First-principles data

galena (PbS) (#225), (001) surface plane, 8.9 Å film
functional: r2SCAN
E$_{vac}$ − E$_{VBM}$: 4.61 eV
experiment: PbS (Fm-3m): ionisation energy 5 eV (photoemission threshold)

(001) B1 MgS surface, 7.8 Å film
functional: HSE06@PBE
EA: 2.36 eV

(100) WGeSi surface (#63), 9.3 Å film
functional: r2SCAN+rVV10
density of states N(E) averaged over approximately E$_F$ ± 0.2 eV: 0.467 states/eV per atom

Ge$_3$N$_4$ (#220), N$_\text{i}^{0}$ defect, 28-atom cell
functional: rSCAN
net spin magnetic moment per cell: 1 Bohr magnetons
maximum spin magnetic moment on a single atom: 0.345 Bohr magnetons

TiVO4 (Pc), (010) surface, 9.1 Å film
functional: r2SCAN
E$_{vac}$ − E$_{VBM}$: 5.71 eV

MgCoF4 (Cmmm), (010) surface, 6.6 Å film
functional: PBE
E$_{vac}$ − E$_{VBM}$: 5.61 eV

(111) γ′-Ni$_3$Al surface (#221), 4.1 Å film
functional: optB88-vdW
net magnetic moment μ: 0.23 μB per atom

ordered Ge$_{0.4}$Sn$_{0.6}$ (#12), Ge$_\text{Sn}^{0}$ defect (next to 3 Ge and 1 Sn), 30-atom cell, Sn-rich
functional: r2SCAN+D3(BJ)
E$_{form}$: 0.15 eV

LiZnPS4 (I-4), (100) surface, 5.7 Å film
functional: PBEsol
E$_{vac}$ − E$_{VBM}$: 6.32 eV

KLaTiO4 (P4/nmm), (100) surface, 9.5 Å film
functional: PBEsol
E$_{vac}$ − E$_{VBM}$: 4.52 eV

HfSSe (P-3m1), Zr substituting for Hf (next to 6 Se), 1 in 8
functional: PBE+D3(BJ)
unit cell dimension a: 3.660 Å
lattice constant c: 11.84 Å
⟨d$_{NN}$⟩ (dopant site, 6-fold coordination): 2.671 Å
ΔV$_{atom}$/V$_{atom}$: 0.110 %

ordered Zr$_{0.5}$Ti$_{0.5}$Si (#31)
functional: SevenNet-l3i5 (machine-learned potential)
mean atomic volume: 16.5 A^3/atom